DFT results

formula, space group, case, method, remark, surface energy [J/m2]
In4NP3, P3m1, "(11-20) surface, 8.0 Å film", DFT-PBEsol, -, 0.47
AuAlS₂, #13, "(110) slab, 15.7 Å film", r2SCAN+D4, -, 0.79
Y₃Ni₂Si₂, #71, "(100) slab, 4.0 Å film", r2SCAN+rVV10, -, 1.68
Sr₂YTaO₆, #14, "(010) slab, 5.9 Å film", r2SCAN+D3(BJ)-ATM, -, 1.33
CoPdNi₂, #187, "(11-20) slab, 7.7 Å film", DFT-HSE06, doubtful: it includes the strain energy of another functional's geometry, 0.92
Ti₄InSnC₂, #187, "(11-20) slab, 6.2 Å film", DFT-HSE06, doubtful: it includes the strain energy of another functional's geometry, 2.30
Heusler NbCo2Al, Fm-3m, "(110) surface, 4.2 Å film", HSE12s, doubtful: it includes the strain energy of another functional's geometry, 2.50
ordered Cd₀.₄Zn₀.₆S₀.₄Se₀.₆, #160, "(11-20) slab, 4.0 Å film", PET-OMAD-S (machine-learned potential), -, 0.30
Sr2YSbO6, R-3, "(11-20) surface, 8.8 Å film", r2SCAN+D3(BJ)-ATM, -, 1.45
Sc₆In₂N, #225, "(111) slab, 10.3 Å film", DFT-PBEsol, -, 1.36
Sc₅SiTe₄, #87, "(100) slab, 18.2 Å film", DFT (LDA), doubtful: it includes the strain energy of another functional's geometry, 0.97
MoCoNi₂Si₅, #44, "(010) slab, 5.7 Å film", DFT-HSE06, doubtful: it includes the strain energy of another functional's geometry, 1.80
CrPd5Au6, Immm, "(001) surface, 17.9 Å film", optPBE-vdW, not the ground state; doubtful: it includes the strain energy of another functional's geometry, 1.29
InAl4P2As3, Imm2, "(100) surface, 8.0 Å film", DFT-HSE06, -, 0.78
Au5Ag4Zn4, I4/m, "(110) surface, 14.2 Å film", DFT-PBEsol, -, 1.16
FePt₃Ni₄, #71, "(010) slab, 7.5 Å film", EAM (force field), -, 2.45